CeU2O7 (space group Cm, No. 8); r2SCAN+U; enthalpy of formation -3.44 eV per atom
Ge2TeS (space group Pmc2_1, No. 26); DFT (PBE); enthalpy of formation -0.13 eV per atom